Computed values

Ba$_3$La$_4$O$_9$ (barium lanthanum oxide) (R3)
functional: PBE0
ε$_∞$: 3.70
lowest optical phonon frequency at Γ: 42 cm^-1
maximum zone-center phonon frequency with LO-TO splitting: 602 cm^-1

Zn$_3$MnSe$_4$ (zinc manganese selenide) (P-43m)
functional: HSE06, on the structure from r2SCAN+rVV10
ε$_∞$: 5.87